Simulation summary

Task: estimate the HSE06 result for CaLaMnTiO6 [Pc].
Answer: computed direct band gap 2.37 eV